Computed values

Crystal  Space group  Functional  Result
N<sub>2</sub>SiSr  #122  r2SCAN meta-GGA  B/G 1.90; longitudinal sound velocity 7.38 km/s; shear wave velocity 4.10 km/s; Debye-averaged speed of sound 4.57 km/s; Debye temperature (Θ<sub>D</sub>) 577 K; minimum lattice thermal conductivity 1.6 W/m-K
Ag<sub>3</sub>Ba<sub>2</sub>Sb<sub>4</sub>Zn  #115  r2SCAN+rVV10  5p orbital population per Ba atom (occupied states) 6.0; normalized first moment of the occupied Ba 5p projected density of states about E<sub>F</sub> -14.12 eV; 4d orbital population per Ag atom (occupied states) 9.8; normalized first moment of the occupied Ag 4d projected density of states about E<sub>F</sub> -5.22 eV; 3d orbital population per Zn atom (occupied states) 10; normalized first moment of the occupied Zn 3d projected density of states about E<sub>F</sub> -7.82 eV
AlFeO<sub>8</sub>W<sub>2</sub>  #2  r2SCAN+U  elastic stiffness C11 381 GPa; elastic stiffness C12 143 GPa; elastic stiffness C13 170 GPa; elastic stiffness C22 356 GPa; elastic stiffness C23 177 GPa; elastic stiffness C33 313 GPa
SrOsF6  P-1  r2SCAN meta-GGA  net spin moment 0.0 Bohr magnetons per atom